formula	system	functional	remark	initial-state contribution to the O 1s binding energy shift from the average over O atoms in the defect-free film [eV]	initial-state contribution to the O 1s binding energy shift, referenced to the same atom with no defect present [eV]
a-InGaZnO4 (cooling rate 270 K/ps)	O atom (bonded to 2 In and 2 Ga; 2.79 Å from the defect) at an O vacancy (charge 0; the missing O was bonded to 2 In and 1 Ga; nearest metals In at 1.7 Å, In at 2.1 Å, Ga at 2.4 Å, Ga at 3.1 Å and Ga at 3.4 Å)	r2SCAN	not checked against measurements; a learned potential made the glass; the structure isn't a minimum in HSE06; with the core hole its sign may differ	0.31	0.31